Computed values

When GaN(0001) contacted by TiIr₃ is calculated with r2SCAN, the interface energy is 1.25 J/m².
When Ir(111) on Ca-ended CaSnO₃(010) (orthorhombic perovskite structure) is calculated with r2SCAN+rVV10, the spacing is 2.35 Å.
When B in place of Si at the interface of NiSi2(111) on Si(111), type A (1.95×10¹⁴ per cm²) is calculated with HSE06 (remark: a lone dopant may differ; an idealized interface; the same calculation in r2SCAN failed its lab check), the segregation energy (from the interior of Si) is -0.37 eV, the segregation energy (from the interior of NiSi2) is -0.59 eV and the partition energy (inside NiSi2 less inside Si) is 0.22 eV.
We ran r2SCAN with HSE06 band edges on 6H-SiC(0001) contacted by ZrBi (remark: this method failed its lab check) and found that its electron barrier is 0.69 eV and its hole barrier is 2.22 eV.
We ran r2SCAN+rVV10 with HSE06 band edges on a Pnma LaLuO₃(001)/F4̄3m LiZnN(110) junction and found that its valence offset (film less substrate) is -2.01 eV and its conduction offset (film less substrate) is 2.65 eV.
We ran r2SCAN+rVV10 with HSE06 band edges on a P3̄m1 CaZn₂As₂(0001)/F4̄3m BeSe(110) junction and found that its valence offset (film less substrate) is 1.50 eV and its conduction offset (film less substrate) is -0.62 eV.
We ran a dielectric-dependent hybrid + spin-orbit coupling on the junction between LaAl₀.₇₅In₀.₂₅O₃ and AgTaO₃ grown on LaAl₀.₇₅In₀.₂₅O₃(001) and found that its hole barrier from the first layer into the second is -0.744 eV, its calculated first layer's gap is 6.290 eV and its calculated second layer's gap is 3.240 eV.
When a Fd3̄m C(110)/F4̄3m GaSb(110) stack is calculated with r2SCAN+rVV10, the shortest distance across is 1.98 Å.
When NiAl(110) on B-ended Ta₂B(001) (CuAl2 structure) is calculated with r2SCAN+rVV10, the work of separation is 3.62 J/m², the work of adhesion (at most twice the metal's surface energy) is 3.62 J/m², the contact angle is 36 degrees and the spacing is 1.57 Å.
We ran r2SCAN+rVV10 on an I4̄ Cu₂ZnSnSe₄(100)/I4/mmm Ba₄As₂O(001) stack and found that its work of separation is 1.14 J/m², its shortest distance across is 2.42 Å and its interface dipole is 1.43 eV.
When a Fm3̄m NaF(100)/I4/mmm Na₂HgO₂(110) stack is calculated with r2SCAN+rVV10, the work of separation is 0.69 J/m², the shortest distance across is 2.37 Å and the interface dipole is -0.44 eV.
When a P4₂/mnm MoO₂(100)/Fdd2 PtF₄(100) stack is calculated with r2SCAN+rVV10 (remark: this method failed a lab check: work of separation), the work of separation is 2.55 J/m².